Simulation summary

According to transition-state theory on rev-vdW-DF2//r2SCAN+rVV10, trimethylgallium adsorbed on a full inhibitor layer of (dimethylamino)trimethylsilane (bound by SiMe3(NMe2) + H* → SiC3H9* + C2H7N; 2.5 per nm²), less one molecule per cell, on OH-terminated amorphous HfO2 (6.7 OH nm⁻²) (in-plane cell area 1.19 nm², pressure of the gas 10 Pa) (remark: not checked against measurements; one patch of a glass that a learned potential made; with estimated vibrations) has a log10(θ) at adsorption-desorption equilibrium for the intact molecule, 250 °C, reactions ignored of -7.5. At the transition-state theory on optB88-vdW//r2SCAN+rVV10 level, HfCl4 adsorbed on a full inhibitor layer of 1-octanethiol (bound by OctSH → C8H17S* + ½ H2; 6.1 per nm²) on bare W(110) surface (in-plane cell area 1.48 nm², pressure of the gas 10 Pa) (remark: not checked against measurements; with estimated vibrations) shows a log10(θ) at adsorption-desorption equilibrium for the intact molecule, 250 °C, reactions ignored of -9.5.